DFT results

r2SCAN+rVV10 predicts that Rb2TcBr2Cl4 (I4/mmm) has an average QTAIM atomic volume of Rb of 27.1 Å3, an average QTAIM atomic volume of Tc of 12.7 Å3, an average QTAIM atomic volume of Br of 34.2 Å3 and an average QTAIM atomic volume of Cl of 29.8 Å3.

DFT-r2SCAN predicts that Ca5InAl5 (No. 187) has an average QTAIM atomic volume of Ca of 16.4 Å3, an average QTAIM atomic volume of In of 57.4 Å3 and an average QTAIM atomic volume of Al of 28.2 Å3.

DFT-r2SCAN gives LaIr4Ge6 (I-42m) an average QTAIM atomic volume of La of 20.1 Å3, an average QTAIM atomic volume of Ir of 20.3 Å3 and an average QTAIM atomic volume of Ge of 16.4 Å3.

r2SCAN+rVV10 predicts that Bi2Te3 (No. 42) has an average QTAIM atomic volume of Bi of 27.1 Å3 and an average QTAIM atomic volume of Te of 41.7 Å3.

DFT-r2SCAN gives Zr5Ir2 (No. 15) an average QTAIM atomic volume of Zr of 17.7 Å3 and an average QTAIM atomic volume of Ir of 31.4 Å3.

DFT-r2SCAN predicts that RbNpO4 (No. 14) has an average QTAIM atomic volume of Rb of 26.4 Å3, an average QTAIM atomic volume of Np of 13.8 Å3 and an average QTAIM atomic volume of O of 16.1 Å3.

r2SCAN+rVV10 predicts that Y2SnI2 (No. 166) has an average QTAIM atomic volume of Y of 17.2 Å3, an average QTAIM atomic volume of Sn of 42.8 Å3 and an average QTAIM atomic volume of I of 48.7 Å3.

DFT-r2SCAN gives Ti6FeCo (No. 38) an average QTAIM atomic volume of Ti of 13.9 Å3, an average QTAIM atomic volume of Fe of 20.7 Å3 and an average QTAIM atomic volume of Co of 20.3 Å3.